Pt$_{6}$Ru$_{3}$Ti$_{7}$N$_{3}$ (space group Pm$\bar{3}$m) by r2SCAN -> bulk elastic modulus 258 GPa
Sc$_{2}$BiSbO$_{6}$ (space group R3) by r2SCAN -> bulk elastic modulus 42 GPa
Ru2TaWO8 (space group Imm2) by r2SCAN -> bulk elastic modulus 254 GPa
Mg(NH2)F (space group Pmm2) by r2SCAN -> bulk elastic modulus 29 GPa
Al$_{4}$GaNa$_{8}$HSi$_{6}$BO$_{26}$F (space group P1) by r2SCAN -> bulk elastic modulus 58 GPa
Ga$_{4}$BeCo$_{5}$ (space group P4/mmm) by r2SCAN -> bulk elastic modulus 173 GPa
Co$_{2}$PaSi$_{2}$ (space group I4/mmm) by r2SCAN -> bulk elastic modulus 177 GPa
MoNbInO$_{7}$ (space group P$\bar{3}$) by r2SCAN+rVV10 -> bulk elastic modulus 57 GPa
lead iodide (space group Cccm) by r2SCAN+rVV10 -> bulk elastic modulus 14 GPa [expt.: PbI2 (CdI2 type, P-3m1): bulk modulus 15.44 GPa (298 K, adiabatic, Hill average from single-crystal constants, Brillouin scattering)]
AlZnMn$_{2}$Cs$_{2}$As$_{4}$ (space group C222) by r2SCAN -> bulk elastic modulus 32 GPa
La4Ti3O12 (space group R-3) by r2SCAN -> bulk elastic modulus 165 GPa
V$_{2}$RhScO$_{8}$ (space group Pnnm) by r2SCAN+U -> bulk elastic modulus 99 GPa